Computed values

compound, symmetry, case, theory, density of states within about 0.4 eV of the Fermi level [states/eV per atom]
VCr7, Cmmm, -, optPBE-vdW, 0.669
Ba2Ir3AgSn4, C222, "Pb substituting for Sn (site 1 of 3), 1 in 12", r²SCAN, 0.651
LaCoPdP2, "Cmme, orthorhombic", -, HSE06, 0.301
Cu2Al3, "P-3m1, trigonal", "Mg_Al (11-fold site), 1 of 18 replaced", HSE06, 0.222